Simulation summary

## the reaction SiHF3* → SiF3* + H* on Si-terminated NiSi2(111)
harmonic transition-state theory on rev-vdW-DF2 results
remark: this method missed its lab check on barriers
decadic logarithm of the forward rate coefficient in s⁻¹ at 200 °C: 5.7
decadic logarithm of the forward rate coefficient in s⁻¹ at 300 °C: 6.7
decadic logarithm of the forward rate coefficient in s⁻¹ at 400 °C: 7.5
log10 of the reverse rate constant in s⁻¹ at 300 °C, per site at unit coverages: 2.4
log10 of the reactive sticking coefficient at 300 °C: -7.0

## dissociation of adsorbed Nb(CH₃O)₃ into adsorbed Nb(CH₃O)₂ and CH₃O on the Si-terminated NbSi₂(101̄2) surface
rev-vdW-DF2 results
remark: the surface itself rearranges
Nb-O bond length in the transition state (breaking bond): 2.65 Å
magnitude of the TS imaginary frequency with the slab atoms held fixed: 120 1/cm
net QTAIM charge on the adsorbate in the transition state: -0.48 e
ZPE difference between transition state and initial state: -0.02 eV

## Sn on Ga's site with added F near the interface of amorphous SiO2 on amorphous InGaZnO4 (model 2), 6.3 Å into the amorphous InGaZnO4 from interface 1
r²SCAN results
remark: one site in one model; shallow levels aren't counted; includes a wider rearrangement of the stack
only stable charge state within the gap of amorphous InGaZnO₄: 0.00 e

## Br adsorbed on clean Ir(111), coverage 11.8 nm⁻², reaction 1/2 Br2(g) → Br(surface), 0.76 nm² slab cell
r2SCAN+rVV10 results
remark: this method missed its lab check; a rebuilt layer, which a real surface needn't reach
average reaction energy from zero to this coverage: -1.29 eV
mean energy change of the reaction on going from 7.9 nm⁻² to this coverage: -0.44 eV

## amorphous SiO₂ (densified), one HCl molecule, deepest energy well in a single cell, centered 3.01 Å from the closest atom of the undisturbed matrix, with a closest contact of 2.04 Å between H and O
r2SCAN on r2SCAN+rVV10 geometries results
remark: not checked against measurements; the glass is a bond-switching model; for the intact gas, which may also react with the glass
ΔE_sol (free gas → dissolved state, negative if exothermic): 0.02 eV

## gas-phase dissociative ionization e⁻ + GaHEt2 → GaHEt + C2H5⁺ + 2 e⁻
CCSD(T)//ωB97X-D3(BJ) results
remark: not checked against measurements
thermochemical threshold at 0 K: 11.14 eV

## monoclinic hafnium oxide, interstitial gold, energetically preferred configuration in each charge state
r²SCAN results
remark: not checked against measurements
relaxation volume in charge state +3 with the Fermi level at the valence band maximum: 14.2 Å³
relaxation volume in charge state +3 with the Fermi level at the conduction band minimum: 16.8 Å³
change in formation energy per unit tensile biaxial strain in the (001) plane for charge state +3 with the Fermi level at the valence band maximum: -258 meV/%
strain derivative of the defect formation energy under uniaxial tension along [100], charge state +3, Fermi level at the VBM: -70 meV/%

## reaction Mo(CH2CHCHCH2)3(g) + 8 O2(g) → Mo(s) + CH2CHCHCH2(g) + 8 CO2(g) + 6 H2(g)
r2SCAN+rVV10//rev-vdW-DF2 results
remark: this method missed its lab check, putting depositions too far uphill
electronic energy change of the reaction, ΔE: -31.27 eV
Gibbs reaction energy at 200 °C, all gases at 1 bar each: -35.74 eV
Gibbs reaction energy at 300 °C, all gases at 1 bar each: -36.49 eV
Gibbs reaction energy at 400 °C, all gases at 1 bar each: -37.25 eV

## reaction W(CH3C(CH2)(CH3)N)((CH3)3CN)(N(CH3)2)2* → W((CH3)3CN)(N(CH3)2)2* + CH3C(CH2)(CH3)N* on Si-terminated tetragonal WSi2(112)
harmonic transition-state theory on r2SCAN+rVV10//rev-vdW-DF2 results
remark: the same calculation in rev-vdW-DF2 missed its lab check on barriers
decadic logarithm of the forward rate coefficient in s⁻¹ at 200 °C: -5.0
decadic logarithm of the forward rate coefficient in s⁻¹ at 300 °C: -2.0
decadic logarithm of the forward rate coefficient in s⁻¹ at 400 °C: 0.1
log10 of the reverse rate constant in s⁻¹ at 300 °C, per site at unit coverages: -13.3

## H interstitial defect in amorphous InGaZnO₄, site average
HSE results
remark: a learned potential made the glass; not checked against measurements; in r2SCAN it would probably ionise first at some sites
easiest single-hop barrier for hydrogen migration among the metal cations, charge state -1: 0.80 eV

## Sc,F-codoped polar orthorhombic ZrO₂ (Pca2₁) with Sc on 3.12% of cation sites and F on 1.56% of anion sites, stress-free, one Zr₃₁ScO₆₃F SQS, homogeneous ferroelectric reversal, oxygen shifting across the cation planes via the Pbcm phase
r2SCAN+rVV10 results
volume per cation site (TS): 33.07 Å³
computed electronic band gap (at the transition state): 4.52 eV

## one Co atom on free-standing monolayer 1T-HfS2 with one S vacancy in the upper face
RPBE on r2SCAN+rVV10 geometries results
remark: the same calculation in r2SCAN+rVV10 missed its lab check
E_sheet + E_free atom − E_sheet+atom at the most stable site: 3.97 eV
transition-state energy for penetration relative to the free atom: -1.77 eV
lowest-energy-site energy with respect to an adatom on the pristine monolayer: -0.78 eV
energy at the through-sheet saddle point with respect to an adatom on the defect-free sheet: 1.42 eV